DFT results

formula; symmetry; method; avg. NN distance at the Hf site (10 neighbors) [Å]
HfTiWSi6; P2; r²SCAN; 2.710